Computed values

* orthorhombic germanium monoselenide, Bi<sub>Ge</sub> defect: DD-RSH-CAM distance from the Bi atom to its nearest neighbour, Se (charge +1) 2.72 Å, displacement of the Bi atom from the lattice site (charge +1) 0.17 Å, distance from the Bi atom to its nearest neighbour, Se (charge -1) 2.76 Å, displacement of the Bi atom from the lattice site (charge -1) 0.86 Å